First-principles data

HgZnGeTe4 (space group I-4), temperature: 600, bands: hse06, carriers: electrons, doping: 19 / perturbation theory (r²SCAN) / electronic permittivity, as AMSET was given it: 10.1
Ba2ZnN2 (space group I4/mmm), temperature: 600, bands: hse06, carriers: holes, doping: 19 / perturbation theory (r²SCAN) / electronic permittivity, as AMSET was given it: 6.4
ZrPtSi (space group F-43m), temperature: 300, bands: hse06, carriers: holes, doping: 19 / perturbation theory (r²SCAN) / electronic permittivity, as AMSET was given it: 14.8
NaGe3P3 (space group Pmc21), temperature: 300, bands: hse06, carriers: holes, doping: 19 / perturbation theory (r²SCAN) / electronic permittivity, as AMSET was given it: 8.6
Ag2HgGeS4 (space group I-42m), temperature: 900, bands: hse06, carriers: holes, doping: 19 / perturbation theory (r²SCAN) / electronic permittivity, as AMSET was given it: 7.9
chalcopyrite BeGeAs2 / perturbation theory (r²SCAN) / electronic permittivity, as AMSET was given it: 11.2
K3Sb7O9S3 (space group P63) / perturbation theory (r²SCAN) / electronic permittivity, as AMSET was given it: 4.7
Se2S (space group C2), temperature: 600, bands: hse06, carriers: holes, doping: 19 / perturbation theory (r²SCAN) / electronic permittivity, as AMSET was given it: 8.2
CuGaGeTe4 (space group I-4), temperature: 600, bands: hse06, carriers: electrons, doping: 19 / perturbation theory (r²SCAN) / electronic permittivity, as AMSET was given it: 12.1
MgHg2ZnTe4 (space group I-42m), temperature: 600, bands: hse06, carriers: holes, doping: 19 / perturbation theory (r²SCAN) / electronic permittivity, as AMSET was given it: 9.0
AgGaTe2 (space group Pna21), temperature: 900, bands: hse06, carriers: electrons, doping: 19 / perturbation theory (r²SCAN) / electronic permittivity, as AMSET was given it: 9.4
ZnBiSb (space group P41212), temperature: 600, bands: hse06, carriers: electrons, doping: 19 / perturbation theory (r²SCAN) / electronic permittivity, as AMSET was given it: 15.8
LaP (space group P63/mmc) / perturbation theory (r²SCAN) / electronic permittivity, as AMSET was given it: 16.0
TiAuIn (space group F-43m), temperature: 300, bands: hse06, carriers: holes, doping: 19 / perturbation theory (r²SCAN) / electronic permittivity, as AMSET was given it: 24.7
Cu2HgSiTeS3 (space group Cm) / perturbation theory (r²SCAN) / electronic permittivity, as AMSET was given it: 9.6
ordered Ge1.5Si0.5Te3 (space group P1) / perturbation theory (r²SCAN) / electronic permittivity, as AMSET was given it: 9.1
Sr3LuBi3 (space group P213), temperature: 600, bands: hse06, carriers: holes, doping: 19 / perturbation theory (r²SCAN) / electronic permittivity, as AMSET was given it: 13.1
La3Cu3Sb4 (space group I-43d) / perturbation theory (r²SCAN) / electronic permittivity, as AMSET was given it: 21.7
CaAg2GeTe4 (space group I-42m), temperature: 900, bands: hse06, carriers: holes, doping: 19 / perturbation theory (r²SCAN) / electronic permittivity, as AMSET was given it: 8.5
AlPTe4 (space group P-42c), temperature: 900, bands: hse06, carriers: electrons, doping: 19 / perturbation theory (r²SCAN) / electronic permittivity, as AMSET was given it: 9.3
As2Te2Se (space group R-3m), temperature: 600, bands: hse06, carriers: electrons, doping: 19 / perturbation theory (r²SCAN) / electronic permittivity, as AMSET was given it: 33.9
Cs2KBi (space group P63/mmc), temperature: 600, bands: hse06, carriers: holes, doping: 19 / perturbation theory (r²SCAN) / electronic permittivity, as AMSET was given it: 6.7
Sn2SbTe2 (space group R3m), temperature: 300, bands: hse06, carriers: electrons, doping: 19 / perturbation theory (r²SCAN) / electronic permittivity, as AMSET was given it: 49.3
Ba2SiSb4 (space group I-42d), temperature: 300, bands: hse06, carriers: holes, doping: 19 / perturbation theory (r²SCAN) / electronic permittivity, as AMSET was given it: 13.7